First-principles data

HSE06 predicts that TaMn3S8 in R-3m (remark: doubtful: it includes the strain energy of another functional's geometry) has an energy of mixing from MnS2 and TaS2 in the R-3m structure of 7.536 meV/atom. optB88-vdW gives SrZn2AgGa in I4mm (on the lattice of SrZn2InGa) a density of states within about 0.2 eV of the Fermi level of 0.524 states/eV per atom.